monoclinic HfO$_2$ [P2$_1$/c, no. 14], Y–Nb defect pair (Y$_{\mathrm{Hf}}$–Nb$_{\mathrm{Hf}}$), charge -1, spin 1/2, about C1 symmetry, nucleus: O with 1 Nb at 2.02 Å and 2 Hf at 2.07 to 2.12 Å, 2.02 Å from the atom with the most spin; r2SCAN on HSE06 geometries (remark: in a test radical the isotropic part was over 25% off the all-electron value); ¹⁷O Fermi contact term -0.17 MHz; anisotropic ¹⁷O hyperfine coupling constant b (A∥ = a + 2b) -3.55 MHz
α-Al2O3 [R-3c], Ga on Al's site next to Si on Al's site, charge 0, spin 1/2, about C3 symmetry, nucleus: O with 4 Al at 1.82 to 2.02 Å, 4.17 Å from the atom with the most spin, mean of 3 alike; DD-PBE0 on HSE06 geometries (remark: this charge is never the stable one); ¹⁷O Fermi contact term -8.24 MHz; anisotropic ¹⁷O hyperfine coupling constant b (A∥ = a + 2b) -0.68 MHz; local spin population from Voronoi analysis 0.005 electrons
monoclinic ZrO2 [P21/c], Nb on Zr's site next to interstitial O, charge 0, spin 1/2, about C1 symmetry, nucleus: O with 2 O at 2.03 to 2.31 Å and 3 Zr at 2.12 to 2.36 Å, part of the defect and with the most spin; DD-PBE0 on HSE06 geometries (remark: this charge is never the stable one); ¹⁷O Fermi contact term -54.3 MHz; anisotropic ¹⁷O hyperfine coupling constant b (A∥ = a + 2b) -93.4 MHz; C$_Q$(¹⁷O) -8.14 MHz; local spin population from Voronoi analysis 0.577 electrons